Al(CH3)3* → Al(CH3)2* + CH3* on Mo(321) precovered with 6.3 Br atoms/nm², periodic surface cell of 1.11 square nanometres | RPBE//rev-vdW-DF2 (remark: the clean surface's value is doubtful) | change in apparent activation energy relative to the clean surface, both measured from the gas phase: 2.59 eV
Ag substituting for Al at the Σ5 (310)[001] symmetric tilt grain boundary in L12 Al3Sc, number of solute atoms per unit GB area = 1.89 nm⁻² | r2SCAN | shortest Ag-Al contact: 2.67 Å | shortest Ag-Sc contact: 3.10 Å | additional expansion perpendicular to the boundary plane vs. the clean boundary: -0.02 Å
diamond-cubic germanium (Fd-3m), vacancy–indium defect pair (V_Ge–In_Ge), at the measured lattice, charge -2, spin 1/2, about C2h symmetry, nucleus: Ge with 4 Ge at 2.44 to 2.45 Å, 4.13 Å from the atom with the most spin, mean of 4 alike, the lower in isotropic coupling's size of 2 such | PBEsol on HSE06 geometries (remark: probably depends on the cell's size; sensitive to the k-mesh; the isotropic part lacks core polarization) | ⁷³Ge Fermi contact hyperfine interaction: -2.54 MHz | uniaxial part (A∥ − A_iso)/2 of the Ge-73 hyperfine tensor: -1.17 MHz
gas-phase ion-pair formation e⁻ + NbO(OH)(OiPr)2 → NbO(OH)(OiPr)⁻ + OiPr⁺ (rearranged) + e⁻ | PBE0-D3(BJ)//ωB97X-D3(BJ) (remark: not checked against measurements) | E_th (thermochemical, 0 K): 9.47 eV
amorphous In-Ga oxide (In:Ga = 1:2), O atom (neighbours Ga at 1.86 Å (which has 4 O), In at 2.02 Å (4 O), In at 2.34 Å (5 O); 1.7 Å from the defect) at an O vacancy (charge +2; the missing O was bonded to 2 In and 1 Ga; nearest metals In at 1.6 Å, Ga at 2.6 Å, In at 2.6 Å, Ga at 3.1 Å and Ga at 3.6 Å), 1 eV broadening, energy scale calibrated to ZnO's measured peak | r2SCAN with a full core hole (remark: not checked against measurements; a learned potential made the glass; includes a lasting rearrangement of the glass) | cross section at the 1st of 2 maxima in the O K-edge NEXAFS spectrum: 1.02 Mb | absolute height of the 2nd of 2 peaks in the oxygen K-edge absorption spectrum: 0.65 Mb
ditantalum silicide (Ta2Si) (I4/mcm), suspended 0.45 nm diameter [100]-oriented nanowire, Ta4Si2 per period, 6 atoms in total | PBEsol + non-self-consistent spin-orbit coupling on rescaled r2SCAN geometries | Fermi-level DOS per atom: 1.04 states/(eV atom)
the reaction SiBrI3* → SiI3* + Br* on Si-terminated hexagonal MoSi2(10-11) | RPBE//rev-vdW-DF2 | apparent activation energy relative to the gas-phase reactant: 1.13 eV
the reaction Ru(C6H6)(chd)* → Ru(chd)* + C6H6* on Al-terminated RuAl(100) precovered with 1.9 CH3CH(CH2)CH3 per nm², 1.61 nm² cell, chd: 1,3-cyclohexadiene | optB88-vdW//rev-vdW-DF2 (remark: the same calculation in rev-vdW-DF2 missed its lab check on clean surfaces' barriers; only an estimate, as no saddle converged; it binds differently on the clean surface; the clean surface's value is doubtful) | change in apparent activation energy relative to the clean surface, both measured from the gas phase: -0.46 eV
ordered Hf0.5Zr0.5O2 (Pc), scandium–lanthanum defect pair (Sc_Hf–La_Zr), polar orthorhombic phase, Hf and Zr in alternate (001) planes, charge -1, spin 1/2, about C1 symmetry, nucleus: O with 1 Zr at 2.11 Å, 2 Hf at 2.13 to 2.25 Å and 1 La at 2.46 Å, 4.68 Å from the atom with the most spin | HSE06 (remark: this charge is never the stable one) | ¹⁷O isotropic hyperfine coupling constant: -3.37 MHz | ¹⁷O dipolar hyperfine coupling T (A∥ = a_iso + 2T): -2.40 MHz | electric quadrupole interaction constant eQV_zz/h of O-17: -1.57 MHz | EFG asymmetry (V_xx − V_yy)/V_zz: 0.76 | site spin magnetisation (Voronoi-cell integration): 0.013 electrons | integrated s spin density inside the atomic PAW sphere: 0.001 electrons
Ni interstitial in a-MgAl2O4, E_F at midgap | r2SCAN (remark: not checked against measurements; a learned potential made the glass) | charge state with the lowest formation energy: 1 e
fluorinated monoclinic HfO2(001) surface with 7.6 bridging F atoms per nm², N atom (bonded to 2 C and Hf, and to Hf of the surface; one of 2 alike) of intact adsorbed Hf(NMe2)4, adsorbate coverage of 0.95 per nm² | r2SCAN+rVV10 (remark: one of several forms of this termination; the surface is metastable, as it has a lower form) | bond distance R(N–C): 1.47 Å | bond distance R(N–Hf): 2.31 Å | bond length between adsorbate N and surface Hf: 2.25 Å | height h above the top non-H atom of the adsorbate-free slab: 1.2 Å
Ge DB backed by three Ge atoms near the Ge(001)/GeO2 interface, 1.5 Å into the Ge from interface 2, total charge -1, reaction: Ge-H → bare Ge + H in a nearby bond | HSE06 (remark: one path at one site in one model; the bonds that change differ from those named; not checked against measurements) | energy of the transition state relative to the neutral passivated site alone and an electron at the conduction edge of Ge: 1.68 eV
monoclinic zirconia (P2_1/c), cobalt incorporated on the zirconium sublattice, charge -2, spin 3/2, about C1 symmetry, nucleus: O with 3 Zr at 2.10 to 2.22 Å and 1 Co at 2.25 Å, 2.25 Å from the atom with the most spin | HSE06 | net p-electron spin within the atom's projector augmented-wave sphere: 0.023 electrons
Co (Fm-3m), Zr on Co's site | PBEsol (remark: the same calculation in RPBE missed its lab check) | relaxation volume ΔV_rel: 8.6 Å³ | slope of the defect formation energy versus biaxial strain in the (111) plane (tensile positive): -186 meV/% | strain derivative of the defect formation energy under uniaxial tension along [100]: -34 meV/%
HBr adsorbed on GaN(0001), with three Cl for every four top Ga atoms, coverage 0.95 per nm², intact | r2SCAN+rVV10 (remark: the slab has an unscreened polarization field) | Q_Bader(adsorbate), net: 0.00 e | adsorbate-induced shift of the vacuum level: 0.25 eV
single Co atom adsorbed at an A-type, square-microfaceted step of Ir(111) | PBEsol | E(step foot) − E(terrace): -1.226 eV
decomposition of Si3H8* to SiH3SiHSiH3* + H* over silicon-terminated Mo3Si(110) with preadsorbed chlorine (8.9 atoms/nm²), periodic surface cell of 1.35 square nanometres | rev-vdW-DF2 (remark: not checked against measurements; the layer rearranges into a higher form than its reference, and a lower one may exist) | ΔE of reaction with adsorbates at infinite separation: 0.34 eV
gas-phase dissociation SbCl2(NEtMe)⁺ → SbCl(NEtMe)⁺ + Cl | ωB97M-V//ωB97X-D3(BJ) (remark: not checked against measurements; the ion is at best metastable) | energy of dissociation at 0 K: 2.23 eV
the gas-phase protolysis Al(CH3)2Cl + CH3C(O)OH → Al(CH3C(O)O)(CH3)2 + HCl | ωB97X-D3(BJ) | length of the reacting Al–Cl bond in the first reactant: 2.11 Å | Mayer bond order (MBO) of the reactive Al–Cl bond in the first reactant: 1.14 | Hirshfeld atomic charge on aluminum in reactant 1: 0.58 e | internuclear distance of the reacting H–O bond in the second reactant: 0.97 Å | MBO(H–O) for the reacting bond in the second reactant: 0.95
bixbyite In2O3 (Ia-3), Cd on In's site, charge 0, spin 1/2, on the In site with 6 O at a mean 2.19 Å, about C2 symmetry, nucleus: In with 6 O at 2.14 to 2.23 Å, 4.33 Å from the atom with the most spin, mean of 2 alike | HSE06 | site spin magnetisation (Voronoi-cell integration): -0.002 electrons | integrated s spin density inside the atomic PAW sphere: -0.001 electrons | net p-electron spin within the atom's projector augmented-wave sphere: -0.001 electrons
amorphous ternary oxide containing indium and zinc in a mole ratio of 1 to 1, O atom (of a hydroxyl; neighbours Zn at 2.06 Å (which has 5 O), Zn at 2.14 Å (6 O), In at 2.18 Å (6 O); H at 0.972 Å; 0.97 Å from the defect) at interstitial H (charge +1; as a hydroxyl; nearest metals Zn at 2.5 Å, Zn at 2.5 Å, Zn at 2.5 Å, In at 2.7 Å and In at 2.8 Å) | HSE06 on r2SCAN geometries (remark: such values missed their lab check; a learned potential made the glass; includes a lasting rearrangement of the glass) | ¹⁷O quadrupole coupling constant (C_Q): -6.50 MHz | electric-field-gradient (EFG) asymmetry η: 0.02
amorphous In-Ga-Zn-O (In:Ga:Zn = 1:4:1), Ga atom (bonded to 4 O; 2.99 Å from the defect) at interstitial H (charge -1; as H on metal; nearest metals Ga at 1.8 Å, In at 1.9 Å, Ga at 2.8 Å, Ga at 3.0 Å and Zn at 3.2 Å) | r2SCAN (remark: not checked against measurements; a learned potential made the glass; usually not the lowest form at this charge; without the cell's charged background, about 0.2 eV higher per unit of positive charge; with the core hole its sign may differ) | Ga 1s binding energy shift in the initial-state approximation, relative to the Ga mean in the pristine film: -0.05 eV | defect-induced initial-state shift in the Ga 1s binding energy of the same atom: -0.10 eV
ordered Mg0.5Zn0.5O (Pmc2_1), phosphorus incorporated on the zinc sublattice, atomically ordered alloy | HSE06 (remark: this charge state isn't settled) | nearest-neighbor P-O distance (charge state +3): 1.56 Å | off-centre displacement of the P atom at charge +3: 0.06 Å | nearest-neighbor P-O distance (charge state +1): 1.65 Å | off-centre displacement of the P atom at charge +1: 0.10 Å
Si0.5Ge0.5(100)-(2×1) with one F per dimer atom, etch step (*Ge)(*GeF)(*Si)SiF + F(g) → (*Ge)(*GeF)SiF2 + *Si• (F• breaking the Si-Si back bond), initial bond lengths at one Si site: Si–F 1.59 Å, Si–Si 2.36 Å, Si–Ge 2.39 and 2.47 Å, cell area 1.22 nm² | HSE06-D3(BJ)//r2SCAN+rVV10 (remark: not checked against measurements; a structure isn't fully relaxed; its electronic state is in doubt; one random arrangement of the alloy) | energy of the product relative to the separated reactants: -3.44 eV
wurtzite InN (P63mc), interstitial K | r2SCAN | Bader charge of the K atom in charge state +1: 0.61 e
ordered Mg0.125Zn0.875Se (F-43m), copper incorporated on the magnesium sublattice, atomically ordered alloy | r2SCAN with HSE06 band edges + a polaron self-interaction correction (remark: such peaks were too low in GaN; this method missed its lab check on levels) | peak photon energy emitted if electron capture by the 0 charge state is radiative: 1.03 eV
Al(CH3)2Cl* dissociation to Al(CH3)2* + Cl* on the (110) face of Al-terminated Al3Ti carrying 3.6 N(CH3)2 per nm², periodic surface cell of 1.4 square nanometres | r2SCAN+rVV10//rev-vdW-DF2 (remark: the same calculation in rev-vdW-DF2 missed its lab check on clean surfaces' barriers; the layer rearranges into a higher form than its reference, and a lower one may exist; any barrier to entering the layer is left out) | apparent activation energy relative to the gas-phase reactant: -0.20 eV
Si3H8* dissociation to SiH3SiH2SiH2* + H* on the Co/Si termination of CoSi(100), EtCp-precovered at 1.9 nm⁻², periodic surface cell of 1.56 square nanometres | r2SCAN+rVV10//rev-vdW-DF2 (remark: the same calculation in rev-vdW-DF2 missed its lab check on clean surfaces' barriers; it may split as it lands; the barrier may be too low, as DFT didn't follow the whole path; the slab's lower magnetic state isn't used) | activation energy (E_a) relative to the adsorbed reactant state: 0.54 eV
hydroxylated α-cristobalite SiO2(101) (single silanols, 4.9 OH/nm²), gain peak (mostly the O-H stretch of hydrogen-bonded OH bonded to Si; the lower in wavenumber of 2 such) in the infrared difference spectrum (after less before, reacting groups only, field normal to the surface, 20 cm-1 line width) of the step Ge-O-H* + HfCl4 → Ge-O-HfCl3* + HCl (earlier: GeCl4 binds at O-H and loses Cl as HCl, then H2O replaces the grafted group's Cl with OH, releasing HCl (three times)), slab model with a cell area of 1.6 nm² | r2SCAN+rVV10 (remark: such values missed their lab check in r2SCAN+rVV10; the product may have lower forms) | harmonic vibrational wavenumber ν̃: 3489 cm⁻¹
isolated slab with 6 metal-atom layers built from bulk ferroelectric Pca21 HfO2 in the (001) orientation, polar axis along c, 1×2 supercell (52 Å²) with 2 OH⁻ adsorbed on the positive surface and 2 H⁺ on the negative surface, 2 Sm substituting for Hf and 1 oxygen vacancy, dopants in the outermost cation layer of the negative polar surface | one-shot HSE06 on r2SCAN+rVV10 orbitals and geometries (remark: not checked against measurements; sensitive to the arrangement of H; the k-mesh can miss a band edge; 4f levels left out) | IP (P⁻ surface): 7.32 eV | electron affinity of the negative polar surface: 1.81 eV
wurtzite aluminum nitride, lithium–germanium defect pair (Li_Al–Ge_Al), charge +1, spin 1, about C1 symmetry, nucleus: Al with 4 N at 1.87 to 1.89 Å, 1.89 Å from the atom with the most spin, mean of 2 alike | PBEsol on HSE06 geometries (remark: the ground state is unsure; the isotropic part lacks core polarization) | ²⁷Al isotropic hyperfine coupling constant: -9.82 MHz | ²⁷Al anisotropic hyperfine constant b (A∥ = a + 2b): 0.49 MHz
antipolar orthorhombic (Pbca) ZrO2 with Ce on 12.5% of the cation sites, clamped to the polar phase's (001) plane at +2% biaxial strain, in its own lowest orientation, one quasi-random Zr28Ce4O64 cell | r2SCAN (remark: not checked against measurements) | total energy relative to the ferroelectric orthorhombic (Pca2_1) film: -2.4 meV per formula unit